DFT results

When the reaction [CHO2]* + MoCl5 → Cl* + [CHO2]MoCl4 at a full inhibitor layer of HCOOH (bound by HCOOH + OH* → CHO2* + H2O; 4.1 per nm²), less one molecule per cell, on amorphous SiO2 with 4.1 OH per nm² (1.45 nm² cell, gas at 10 Pa) is calculated with transition-state theory on r2SCAN+rVV10 (remark: not checked against measurements; a higher saddle may lie on the way; an unconfirmed saddle; one patch of a glass that a learned potential made; the separated products may be too high; the slab has a lower form; with estimated vibrations), the log10 of the net rate per site in s⁻¹ at 250 °C, ignoring competing reactions is -4.3, the log10 of the net rate per site in s⁻¹ at 400 °C, ignoring competing reactions is -3.7 and the log10 of the net rate per site in s⁻¹ at 550 °C, ignoring competing reactions is -3.3.